Calculations on Fe7Pt (Cmmm, #65) (-1% equibiaxial strain in (010)) with DFT (PBEsol) yield a volume per atom of 11.6 Å^3/atom. With hybrid DFT (HSE06), we obtain for TiMn2Se6 (P-3m1, #164) (P = 3 GPa) a total magnetic moment per atom of 0.68 μB/atom.